| Formula | System | Theory | Remark | I_IR per cell (in-plane, x + y) [km/mol] |
|---|---|---|---|---|
| α-cristobalite SiO2(101) surface with 4.9 single silanol groups per nm² | band of the symmetric Si-C stretch of CH3 bonded to Si (mixed with the symmetric Si-O stretch of O bonded to two Si; one mode per cell) at the reacting site before the step O-SiMe3* + AlMe3 → O-AlMe2* + SiMe4 (earlier: SiMe3(NMe2) binds at O-H and loses NMe2 as HNMe2), cell area 1.6 nm² | DFT-PBEsol | not checked against measurements; less sure, as it couples to atoms that were held; rough, from few k-points | 1.7 |